Calculated properties

CuAl6 (I4/mmm) was studied in DFT-r2SCAN, where its V/N equals 15.1 A^3/atom.